Computed values

Task: estimate the WC result for Co<sub>3</sub>Ni (P-6m2).
Answer: calculated band gap 0.00 eV

Task: estimate the PBE+D3(BJ) result for 1T-PtSe<sub>2</sub> (at 0.5 GPa).
Answer: calculated band gap 0.00 eV
When PtSe2 (1T, P-3m1) is measured, the band gap is 0.62 eV (film, bilayer, scanning tunneling spectroscopy).